Calculated properties

With vdW-DF-cx, we obtain for ordered NaAgBr1.5I0.5 in P4/mmm a highest zone-centre vibration of the computed cell of 217.5 cm⁻¹.

Calculations on Cd3S2Te in Cmc2_1 with DFT (PBEsol) yield a highest zone-centre vibration of the computed cell of 282.0 cm⁻¹.

Calculations on ordered ZnS0.25Se0.5Te0.25 in Pmm2 with r2SCAN+D3(BJ)-ATM yield a highest zone-centre vibration of the computed cell of 305.4 cm⁻¹.

With DFT (r2SCAN), we obtain for Sn2Bi2Te4S in Cm a highest zone-centre vibration of the computed cell of 203.2 cm⁻¹.

With DFT (r2SCAN), we obtain for ordered Sr0.5Ca0.5O in P-4m2 a highest zone-centre vibration of the computed cell of 441.7 cm⁻¹ and an energy of mixing from CaO and SrO in the F-43m structure of 13.62 meV/atom.

With r2SCAN+D3(BJ), we obtain for NaLiH6PtO6 in P3 a highest zone-centre vibration of the computed cell of 3578 cm⁻¹ and an energy of mixing from Li2H6PtO6 and Na2H6PtO6 in the P-3 structure of 11.47 meV/atom.

With DFT (r2SCAN), we obtain for ZrAuPb in P-6m2 a highest zone-centre vibration of the computed cell of 149.8 cm⁻¹.

Calculations on Co4Ag in Immm with MACE-MPA-0 (machine-learned potential) yield a highest zone-centre vibration of the computed cell of 247.3 cm⁻¹.

With rVV10, we obtain for TeO2 in Pmc2_1 a highest zone-centre vibration of the computed cell of 730.8 cm⁻¹.

Calculations on HfZrO4 in I41/a with DFT (r2SCAN) yield a highest zone-centre vibration of the computed cell of 718.8 cm⁻¹ and an energy of mixing from HfO2 and ZrO2 in the P42/nmc structure of 0.851 meV/atom.

Calculations on As3PS6 in P2_1 with r2SCAN+D3(BJ) yield a highest zone-centre vibration of the computed cell of 473.4 cm⁻¹ and an energy of mixing from As2S3 and P2S3 in the P21/c structure of -1.107 meV/atom.

With DFT (PBEsol), we obtain for ordered In0.5Ga0.5As0.75P0.25 in R3m a highest zone-centre vibration of the computed cell of 361.0 cm⁻¹ and an energy of mixing from InGaP2 and InGaAs2 in the R-3m structure of 1.964 meV/atom.

With DFT (r2SCAN), we obtain for Na4H2O2BrCl in Pm a highest zone-centre vibration of the computed cell of 3771 cm⁻¹ and an energy of mixing from Na2HOBr and Na2HOCl in the P21/m structure of 3.327 meV/atom.

Calculations on CaZnCl4 in I4_1/a with DFT (r2SCAN) yield a highest zone-centre vibration of the computed cell of 296.0 cm⁻¹.

Calculations on Mg2OS in I-42d with MACE-MPA-0 (machine-learned potential) yield a highest zone-centre vibration of the computed cell of 406.2 cm⁻¹.

Calculations on NiAs-type MgS with DFT (PBEsol) yield a highest zone-centre vibration of the computed cell of 410.4 cm⁻¹.